Simulation summary

DFT-r2SCAN run on GaN(101̄0) covered by MgY finished: interface energy = -1.07 J/m²
DFT-r2SCAN run on c-BN(001) covered by TiC finished: interface energy = 2.26 J/m²
DFT-r2SCAN run on Si(111) covered by TiSi, with segregated Mg finished: interface energy = 1.26 J/m²
DFT-r2SCAN run on Ga₂AsP(001) covered by LaRh₂ finished: interface energy = -0.37 J/m²
DFT-r2SCAN run on GaN(101̄0) covered by VIr finished: interface energy = 1.69 J/m²
DFT-r2SCAN run on Ge(100) covered by ZrVSi finished: interface energy = 0.48 J/m²
DFT-r2SCAN run on IrGe on Ge(111) finished: interface energy = 0.49 J/m²
DFT-r2SCAN run on AlN(0001) covered by CoSi finished: interface energy = 2.68 J/m²
DFT-r2SCAN run on c-BN(001) covered by Nb₃Pb finished: interface energy = 3.12 J/m²
DFT-r2SCAN run on Ge(111) covered by PdTe finished: interface energy = 0.50 J/m²
DFT-r2SCAN run on PdSn on β-Ga2O3(100) finished: interface energy = 1.59 J/m²
DFT-r2SCAN run on HfNi2Si2 on 6H-SiC(0001) finished: interface energy = 1.37 J/m²
DFT-r2SCAN run on GaAs(100) covered by Na finished: interface energy = -0.54 J/m²
DFT-r2SCAN run on Sc on BAs(001) finished: interface energy = -2.77 J/m²
DFT-r2SCAN run on ZrNi2Ga on InAs(001) finished: interface energy = 0.44 J/m²
DFT-r2SCAN run on 3C-SiC(110) covered by PdGe finished: interface energy = 2.15 J/m²
DFT-r2SCAN run on CdSe(0001) covered by Ti₅Ge₃ finished: interface energy = -0.15 J/m²
DFT-r2SCAN run on NiSi2 on AlGaN2(0001) finished: interface energy = 1.30 J/m²
DFT-r2SCAN run on TiB on InAs(001) finished: interface energy = 0.73 J/m²
DFT-r2SCAN run on β-Ga₂O₃(001) covered by YAs finished: interface energy = -1.31 J/m²
DFT-r2SCAN run on ZnTe(110) covered by Gd₃Si₅ finished: interface energy = -0.32 J/m²
DFT-r2SCAN run on 3C-SiC(100) covered by Co₂Si finished: interface energy = 1.85 J/m²
DFT-r2SCAN run on CdS(101̄0) covered by Au finished: interface energy = 0.78 J/m²
DFT-r2SCAN run on ZnO(101̄0) covered by TaNi₂ finished: interface energy = 0.89 J/m²